r2SCAN+rVV10 predicts that La5SnBi4 (I4/m) has a L* of 65, a color coordinate a* of 2, a b* coordinate in CIELAB colour space of -4 and a C* (CIELAB color) of 4. r2SCAN+rVV10 predicts that Ag2AsSe2S (Cmc2_1, orthorhombic) has a L* of 56, a color coordinate a* of 0.00, a b* coordinate in CIELAB colour space of -14 and a C* (CIELAB color) of 14.